Simulation summary

| Compound | Symmetry | Case | Theory | Remark | Result |
|---|---|---|---|---|---|
| Hf3PdO | Cmcm | - | GAM | doubtful: it includes the strain energy of another functional's geometry | E_form -1.02 eV per atom |
| RuO4 | C2/c | +1% biaxial strain in the (001) plane | rev-vdW-DF2 | - | calculated minimum direct band gap 2.401 eV |